When Ga diffusion along the Σ5 (210)[001] symmetric tilt grain boundary in fcc Rh is calculated with RPBE (remark: the same calculation in r2SCAN missed its lab check), the E_m of the Ga–vacancy complex on Rh sites, ∥ [001] is 1.07 eV, the E_m of the Ga–vacancy complex on Rh sites, ∥ [12̄0] is 1.34 eV, the E_m(Ga_i) along [001], interstitial or interstitialcy is 1.09 eV and the E_m(Ga_i) along [12̄0], interstitial or interstitialcy is 1.58 eV.